Simulation summary

D019 yttrium trialuminide by rSCAN -> density of states within about 0.2 eV of the Fermi level 0.313 states/eV per atom
Zr4In2BO (space group P-3m1) by MACE-MPA-0 (machine-learned potential) -> shear modulus (Hill average) 44.04 GPa, Young's modulus (Hill average) 117.5 GPa, elastic constant C11 162.0 GPa, elastic constant C12 94.08 GPa, elastic constant C13 92.87 GPa, elastic constant C33 182.7 GPa
LiLaRhSb (space group F-43m) by mBEEF -> hole mass (harmonic mean over directions) 0.309 m_e
thortveitite-type scandium disilicate by AM05 -> computed smallest direct gap 4.515 eV
In2AlP2Sb (space group P-3m1) by HSE06 -> density of states within about 0.2 eV of the Fermi level 0.286 states/eV per atom
KLiS (space group P-6m2) by PET-MAD-S 1.6+D3(BJ) (machine-learned potential) (remark: without LO-TO splitting) -> top optical phonon 411 cm-1
A15 Mo3Ge (space group Pm-3n) by r2SCAN -> volume 15.1 Å³/atom
PbHg2MgTe2S2 (space group C2) by PBEsol -> energy of formation -0.39 eV/atom
CdZn3Te4 (space group Pmm2) by Stillinger-Weber (force field) -> volume 29.7 Å³/atom
VNi2Si2 (space group I4/mmm) by HSEsol -> lowest optical phonon at the zone centre (negative if imaginary) 147.7 cm⁻¹
Hf2MoTiN2 (space group Amm2) by LDA -> density of states within about 0.2 eV of the Fermi level 0.544 states/eV per atom
BaInGa3 (space group I-4m2), under biaxial strain of +3% in the (001) plane, other dimensions fixed by PBEsol -> computed band gap 0.00 eV